Simulation summary

| crystal | space group | theory | average volume per atom [A^3/atom] |
|---|---|---|---|
| Cd3HgTe4 | P-43m | MACE-MPA-0 (machine-learned potential) | 36.9 |
| Ir2 O8 Ru1 W1 | P2/m | DFT-PBE | 11.1 |
| Br1 N1 Nb1 | P3m1 | DFT (LDA) | 16.6 |
| Cd2SeS | Cm | DFT-PBEsol | 26.5 |